TaGeSi in Fdd2, No. 43 by DFT-r2SCAN -> resistivity at 300 K 30.0 μΩ cm [expt.: TaGeSi (P6222): resistivity 60 μΩ cm (298 K)]
Mo$_3$Ir in P2/m, No. 10 by DFT-PBEsol -> density of states within about 0.2 eV of the Fermi level 0.973 states/eV per atom, mean Fermi velocity 4.067 10⁵ m/s
ordered Mg$_{0.5}$Zn$_{0.5}$Cu$_2$ in F-43m, No. 216 by DFT-PBEsol -> lowest optical phonon at the zone centre (negative if imaginary) 79.38 cm⁻¹
CsAgO$_2$ in Pmmm, No. 47 by DFT-PBEsol -> hole mass (harmonic mean over directions) 1.812 m_e, shear modulus (Hill average) 21.87 GPa, Young's modulus (Hill average) 56.61 GPa, Poisson's ratio (Hill average) 0.294, longitudinal speed of sound in a polycrystal 3.546 km/s